Calculated properties

crystal & space group & theory & remark & hole mass (harmonic mean over directions) [m_e] \\
\hline
orthorhombic Ca$_{2}$VO$_{3}$ & Immm & HLE16 & doubtful & 9.073 \\